DFT results

LDA predicts that TiNbSi2As2 (P4mm) has a formation energy per atom of -0.72 eV per atom.
LDA predicts that ZrPtCu2 (Cmcm) (remark: doubtful: it includes the strain energy of another functional's geometry) has a formation energy per atom of -0.47 eV per atom.
PBEsol predicts that CoB (I41/amd) has a formation energy per atom of -0.43 eV per atom.
PBEsol predicts that TiNbMo2 (Fm-3m) has a formation energy per atom of -0.10 eV per atom.
HSE06 predicts that KLi2Bi (Pmmn) has a formation energy per atom of -0.58 eV per atom.
HSE06 predicts that Hf2Zr2GeSi (C2) has a formation energy per atom of -0.81 eV per atom.
r2SCAN+D3(BJ) predicts that ScZrAuZn (P4mm) has a formation energy per atom of -0.53 eV per atom.
TM predicts that HfW2VC4 (P4/mmm) has a formation energy per atom of -0.30 eV per atom.
PBEsol gives Sr4NiAu (P4/mmm) a formation energy per atom of -0.17 eV per atom.
HSE06 predicts that Sc2GaAl3 (Pmm2) (remark: doubtful: it includes the strain energy of another functional's geometry) has a formation energy per atom of -0.55 eV per atom.
vdW-DF-cx gives Sc2CS (P63/mmc) a formation energy per atom of -1.57 eV per atom.
BEEF-vdW predicts that TaCo2B4 (Immm) has a formation energy per atom of -0.51 eV per atom.
LDA gives ScBiO4 (Cmmm) a formation energy per atom of -2.26 eV per atom.
PET-MAD-S 1.6 (machine-learned potential) predicts that Sr2Ca4TeSeS4 (C2) has a formation energy per atom of -2.34 eV per atom.
r2SCAN predicts that Zr2Al (I4/mmm) has a formation energy per atom of -0.32 eV per atom.
BEEF-vdW predicts that La2CoSi (R3m) has a formation energy per atom of -0.46 eV per atom.